crystal	case	functional	remark	length of the shortest adsorbate-to-surface O-La bond [angstrom]	shortest hydrogen bond (O-H···O), adsorbate H to acceptor [angstrom]	largest-magnitude change in O-H bond length on adsorption (signed) [angstrom]
H2O adsorbate on hexagonal La2O3(0001) bearing 10.0 OH per nm² from hydroxylation	associative (non-dissociative) adsorption at 0.83 nm⁻²	r²SCAN+rVV10	one of several forms of this termination; the surface is metastable, as it has a lower form	2.81	1.41	0.113